Computed values

Crystal, System, Theory, Remark, Result
"O-deficient antipolar orthorhombic (Pbca) ZrO₂ with 3.12% of the O sites vacant, uncompensated", "coherent with the polar phase's (001) plane at -2% biaxial strain, in its own energetically preferred orientation, Zr₃₂O₆₂ simulation cell", r²SCAN+rVV10, -, effective coordination number of Zr 6.6; average bond distance of Zr to its bonded neighbors 2.148 Å; effective coordination number of O 3.4; average bond distance of O to its bonded neighbors 2.146 Å
perovskite BaZrO₃ with 1 Sc and 1 Ta both substituting for Zr per 8 formula units, "space group P4/mmm, lowest-energy configuration sampled, fully relaxed at zero pressure", r²SCAN+rVV10, not checked against measurements; its symmetry isn't settled, effective coordination number of Zr 6; maximum Zr displacement from the ideal position 0.00 Å; average length of the bonds to tantalum 2.004 Å; minimum Ta bond distance d_min 1.985 Å; effective coordination number of Ta 6; maximum Ta displacement from the ideal position 0.00 Å